First-principles data

Calculations on tetragonal LaPtAs (space group I4_1md) with HSE03 yield a density of states within about 0.2 eV of the Fermi energy of 0.368 states/eV per atom, a Hill shear modulus of 43.68 GPa, a VRH Young's modulus of 116.2 GPa, an elastic stiffness constant C11 of 171.0 GPa, an elastic stiffness constant C12 of 76.39 GPa and an elastic stiffness constant C13 of 81.03 GPa.